We ran r²SCAN on orthorhombic Co5Si in #65 and found that its ε_2^inter(3 eV) is 15 and its ε_2^inter(5 eV) is 6.0.
When orthorhombic RaTa2O6 in #55 is calculated with r²SCAN, the hole effective mass along [001] is 1.0 m_0, the b-axis hole mass m_h,b is 4.3 m_0 and the a-axis hole mass m_h,a is 7.8 m_0.
We ran r²SCAN on Ta5VW6 in Immm and found that its Bader volume averaged over Ta sites is 14.6 Å3, its Bader volume averaged over V sites is 10.6 Å3 and its Bader volume averaged over W sites is 18.9 Å3.
We ran r²SCAN on orthorhombic Mg2Zn5Ga4 in #71 (remark: elastically unstable) and found that its C11 is 129 GPa, its C12 is 46.7 GPa, its C13 is 39.1 GPa, its C22 is 89.1 GPa, its C23 is 49.4 GPa and its C33 is 91.7 GPa.
We ran r²SCAN on orthorhombic YMgScS4 in #74 and found that its C44 is 36.2 GPa, its C55 is 36.2 GPa and its C66 is 18.9 GPa.
When BaLaNi2Ge4 in Amm2 is calculated with r²SCAN, the colour parameter L* is 71, the CIELAB a* is 1, the color parameter b* is 2 and the chroma (C*_ab) is 2.
When MgMn4S8 in R-3m is calculated with r²SCAN, the first-neighbor distance r(Mn–S) is 2.37 Å and the first-neighbor distance r(Mg–S) is 2.55 Å.
When orthorhombic CoNi14Ir in #38 is calculated with r²SCAN, the magnitude of the Co spin magnetic moment with spin-orbit coupling is 2.04 Bohr magnetons, the magnitude of the Ir spin magnetic moment with spin-orbit coupling is 0.70 Bohr magnetons and the net spin magnetic moment including spin–orbit interaction is 13.15 μB per formula unit.
We ran r²SCAN on cubic Sr2Ca6RhAg in #225 and found that its J_s is 0.025 T and its spin polarization at E_F is -34 %.
We ran r²SCAN on rhombohedral Sc3Hf3TaN8 in #166 and found that its DOS(E_F) is 0.14 per eV per atom.
We ran r2SCAN+rVV10 on Na2Ge(OH)6 in R-3 and found that its energy separation between the two highest valence bands is 0.00 eV.
We ran r²SCAN on hexagonal Nd3CoGaSe7 in #173 and found that its Bader volume averaged over Nd sites is 19.8 Å3, its Bader volume averaged over Co sites is 12.0 Å3, its Bader volume averaged over Ga sites is 13.4 Å3 and its Bader volume averaged over Se sites is 30.6 Å3.
We ran r2SCAN+rVV10 on monoclinic PdSn4P2 in #10 and found that its orbital-resolved DOS at E_F for Pd 4d (eV⁻¹ per Pd atom) is 0.21, its orbital-resolved DOS at E_F for Sn 5s (eV⁻¹ per Sn atom) is 0.090, its orbital-resolved DOS at E_F for Sn 5p (eV⁻¹ per Sn atom) is 0.19 and its orbital-resolved DOS at E_F for P 3p (eV⁻¹ per P atom) is 0.13.
We ran HSE06 on TlPuSe4 in P4/nbm and found that its calculated smallest direct band-gap energy E_g,dir is 1.74 eV.
When monoclinic Cu2Au6Ge in #12 is calculated with r²SCAN, the DOS(E_F) is 0.29 per eV per atom.
We ran r2SCAN+rVV10 shifted to the HSE06 gap on triclinic C20H18N2O8 in #2 and found that its RI at 589 nm (vibration direction 31° from a) is 1.51, its refractive index at 589 nm for light polarized at 16° to b is 1.89 and its principal index of refraction at λ = 589 nm with vibration direction 18° from c is 2.38.
When La2Cl3 in C2/m is calculated with r2SCAN+rVV10 shifted to the HSE06 gap, the RI (long-wavelength limit) is 2.89, the electronic part of the relative permittivity (ε_el) is 8.38, the real part of the complex refractive index at 589 nm is 2.31, the Δn (long-wavelength limit) is 0.199, the optical anisotropy Δn (589 nm) is 0.482 and the direct absorption edge (α = 1 μm⁻¹) is 0.93 eV.
When trigonal HfMo3Mn8 in #156 is calculated with r²SCAN, the Hf 5d electron count per atom (filled states) is 3.2, the DOS-weighted average of E − E_F over occupied Hf 5d states is -2.25 eV, the Mo 4d electron count per atom (filled states) is 5.4, the DOS-weighted average of E − E_F over occupied Mo 4d states is -2.06 eV, the Mn 3d electron count per atom (filled states) is 5.7 and the DOS-weighted average of E − E_F over occupied Mn 3d states is -2.90 eV.
We ran HSE06 on monoclinic C12H30I4N2 in #12 and found that its calculated smallest direct band-gap energy E_g,dir is 2.81 eV, its calculated band gap including spin-orbit coupling is 2.65 eV and its calculated lowest direct bandgap including spin-orbit interaction is 2.65 eV.
We ran r²SCAN on rhombohedral SrAu5 in #155 and found that its ρλ figure of merit along the worst transport axis is 24.0 ×10⁻¹⁶ Ω m².
We ran HSE06 on monoclinic Sc6Si2Te3Se in #12 and found that its calculated band gap including spin-orbit coupling is 0.00 eV.
When tetragonal Sc5PdAg4 in #123 is calculated with r²SCAN, the spectral extent of optical hyperbolicity is 0.00 eV and the average interband contribution to Im(ε) in the 800–2500 nm range is 14.
When triclinic RhIrSe6 in #2 is calculated with r²SCAN, the Bader volume averaged over Rh sites is 15.7 Å3, the Bader volume averaged over Ir sites is 18.0 Å3 and the Bader volume averaged over Se sites is 21.9 Å3.
When hexagonal Hf3Zr3MnTe2 in #189 is calculated with r²SCAN (remark: metallic, and in good metals electrons carry most of the heat), the bulk/shear modulus ratio is 2.04, the longitudinal sound velocity is 4.42 km/s, the transverse sound velocity is 2.40 km/s, the Debye velocity is 2.68 km/s, the T_D is 289 K and the κ_ph,min is 0.67 W/(m K).
We ran r²SCAN on Ca2MgIr4Sn3 in P-4m2 and found that its ρλ figure of merit along the worst transport axis is 23.5 ×10⁻¹⁶ Ω m².
When rhombohedral CuSi64 in #166 is calculated with r²SCAN, the mean Bader charge on copper atoms is -0.05 e and the mean Bader charge on silicon atoms is 0.00 e.
When orthorhombic TiMnB3 in #63 is calculated with r²SCAN, the Ti 3d electron count per atom (filled states) is 2.9, the DOS-weighted average of E − E_F over occupied Ti 3d states is -3.20 eV, the Mn 3d electron count per atom (filled states) is 5.7, the DOS-weighted average of E − E_F over occupied Mn 3d states is -2.53 eV, the B 2p electron count per atom (filled states) is 2.6 and the DOS-weighted average of E − E_F over occupied B 2p states is -5.02 eV.
We ran r²SCAN on YNiSiN in P4/nmm and found that its N 2p electron count per atom (filled states) is 4.2 and its DOS-weighted average of E − E_F over occupied N 2p states is -4.48 eV.
When rhombohedral Li6CuF12 in #148 is calculated with r²SCAN, the mean Bader charge on lithium atoms is 0.92 e, the mean Bader charge on copper atoms is 1.88 e and the mean Bader charge on fluorine atoms is -0.62 e.
When rhombohedral BiAuO2 in #166 is calculated with r²SCAN, the E_hull is 140 meV per atom, the E_coh per atom is 3.57 eV per atom, the D_calc is 9.87 g/cm^3 and the ΔH_f (incl. SOC) is -0.594 eV per atom.
When monoclinic CrBrCl2 in #12 is calculated with r2SCAN+U+rVV10 shifted to the HSE06 gap, the direct absorption edge (α = 1 μm⁻¹) is 3.57 eV, the calculated offset of the absorption onset above the band gap is 0.26 eV, the direct absorption edge (α = 10 μm⁻¹) is 3.78 eV, the direct absorption coefficient at 589 nm is 0.00 per μm and the photovoltaic efficiency limit of a 0.5 μm film from direct optical transitions is 1.0 %.
When monoclinic ZnVO(PO4) in #15 is calculated with r2SCAN+U, the unsigned quadrupole coupling constant (QCC) of V is 11.3 MHz, the highest pure quadrupole resonance frequency of vanadium is 2.39 MHz, the phosphorus electric field gradient (V_zz) is 2.06 ×10²¹ V/m² and the EFG asymmetry (P) is 0.55.